Computed values

With HISS, we obtain for AlIn2As3 (Cmc21) a calculated energy band gap of 1.66 eV.

Calculations on Cd4ZnTe5(100) (I-4, #82) (film thickness 10.1 Å) with HSE yield a calculated energy band gap of 1.76 eV. Experimentally, Cd0.8Zn0.2Te (alloy, F-43m) has an optical gap of 1.57 eV (300 K, transmission cut-on energy, optical transmission).